{"formula": "Ta4ZnC2P", "sg": "No. 187", "xc": "DFT (PBEsol)", "DOS near EF (about ±0.4 eV) [states/eV per atom]": 0.312}
{"formula": "CoPd (10-10) surface", "sg": "No. 164", "case": "film thickness 6.8 Å", "xc": "WC", "DOS near EF (about ±0.2 eV) [states/eV per atom]": 1.388, "spin polarization ratio near the Fermi energy [%]": -51.93, "maximum site-projected spin moment [Bohr magnetons]": 1.933}
{"formula": "plutonium ditelluride (PuTe2)", "sg": "No. 129", "case": "(101) surface, film thickness 7.8 Å", "xc": "r2SCAN meta-GGA", "E_vac − EF [eV]": 4.9}
{"formula": "BaY2S3", "sg": "No. 164", "case": "Br replacing S (BrS) (next to 3 Ba and 3 Y), 8.33% Br substitution", "xc": "r2SCAN+D3(BJ)", "DOS near EF (about ±0.4 eV) [states/eV per atom]": 0.377}
{"formula": "ytterbium dodecaboride (YbB12)", "sg": "No. 225", "case": "(001) surface, film thickness 11.2 Å", "xc": "DFT (PBEsol)", "surface energy γ [J m⁻²]": 3.8}
{"formula": "Fe12PtPd3", "sg": "No. 229", "case": "Au replacing Pd (AuPd), 1 out of 6", "xc": "OFR2", "DOS near EF (about ±0.4 eV) [states/eV per atom]": 0.988, "spin polarization ratio near the Fermi energy [%]": -62.25, "net magnetic moment of the simulation cell (spin only) [Bohr magnetons]": 67.58, "maximum site-projected spin moment [Bohr magnetons]": 2.737}
{"formula": "CsK3Sc2In2O8", "sg": "No. 12", "xc": "HSE06 hybrid DFT", "mass per unit volume [g/cm3]": 4.862, "nearest-neighbor distance averaged over all atoms [Å]": 2.334, "unit-cell edge length a [Å]": 11.42, "lattice parameter b [Å]": 6.580, "c-axis lattice parameter [Å]": 7.373, "β (conventional cell) [degrees]": 120.6}
{"formula": "In5GaSe3S3", "sg": "No. 8", "case": "atomically thin sheet, 1L", "xc": "rev-vdW-DF2", "remark": "doubtful: it includes the strain energy of another functional's geometry", "heat of formation [eV per atom]": -0.5}
{"formula": "AlIn2As3", "sg": "No. 36", "xc": "DFT (PBEsol)", "effective mass of electrons [mₑ]": 0.03}
{"formula": "pyrite-type PbO2", "sg": "Pa-3", "case": "Zn substituting for Pb, 1 in 8", "xc": "r2SCAN+rVV10", "net magnetic moment of the simulation cell (spin only) [Bohr magnetons]": 2.031, "maximum site-projected spin moment [Bohr magnetons]": 0.266}
{"formula": "Ta5Rh4Pd (101) surface", "sg": "No. 123", "case": "film thickness 11.2 Å", "xc": "r2SCAN+SOC", "DOS near EF (about ±0.2 eV) [states/eV per atom]": 0.784}
{"formula": "InGa3Se4Te4", "sg": "No. 1", "xc": "r2SCAN meta-GGA", "mean atomic volume [Å3/atom]": 29}
{"formula": "CoI2O6", "sg": "No. 4", "case": "N replacing O (NO) (site 1 of 6), 1 out of 24", "xc": "DFT (PBEsol)", "net magnetic moment of the simulation cell (spin only) [Bohr magnetons]": 13, "maximum site-projected spin moment [Bohr magnetons]": 2.539}
{"formula": "Ni3Co2Pt", "sg": "Pm", "xc": "DFT (PBEsol)", "net magnetic moment μ [μB per atom]": 0.9}
{"formula": "WMoS2Te2", "sg": "No. 164", "case": "neutral Te self-interstitial (Te_i), 48-atom supercell, elemental reference states", "xc": "r2SCAN+rVV10", "formation energy [eV]": 2.6}
{"formula": "Pb5HgTe6", "sg": "C2/m", "case": "(010) surface, 20.3 Å film", "xc": "HSE06 hybrid DFT", "ionization potential (IP) [eV]": 4.8}
{"formula": "Cu6InO8Cl", "sg": "No. 225", "xc": "vdW-DF2", "DOS near EF (about ±0.4 eV) [states/eV per atom]": 0.477}
{"formula": "Mg3YRhNi7", "sg": "No. 8", "case": "Cd replacing Mg (CdMg) (next to 1 Mg, 9 Ni, 3 Rh and 3 Y), 1 out of 9", "xc": "AM05", "DOS near EF (about ±0.4 eV) [states/eV per atom]": 0.954}
{"formula": "Mo5Pt4 (110) surface", "sg": "No. 139", "case": "film thickness 5.9 Å", "xc": "DFT-LDA", "DOS near EF (about ±0.2 eV) [states/eV per atom]": 0.936}
{"formula": "UBi2O6", "sg": "P-3m1", "case": "(11-20) surface, 3.9 Å film", "xc": "HSE06 hybrid DFT", "electron affinity [eV]": 3.1}
{"formula": "magnesium dicarbide (MgC2)", "sg": "No. 136", "case": "(100) surface, film thickness 3.9 Å", "xc": "DFT (PBEsol)", "ionization potential (IP) [eV]": 6.5}
{"formula": "Ti2Ni (101) surface", "sg": "No. 139", "case": "film thickness 14.2 Å", "xc": "r2SCAN+rVV10", "computed electronic band gap [eV]": 0.0}
{"formula": "IrCo", "sg": "Pnma", "xc": "DFT (PBEsol)", "DOS near EF (about ±0.2 eV) [states/eV per atom]": 1.286, "spin polarization ratio near the Fermi energy [%]": -0.45, "maximum site-projected spin moment [Bohr magnetons]": 1.197}
{"formula": "Au3Sn2Bi (010) surface", "sg": "No. 11", "case": "film thickness 4.2 Å", "xc": "WC", "computed electronic band gap [eV]": 0.0}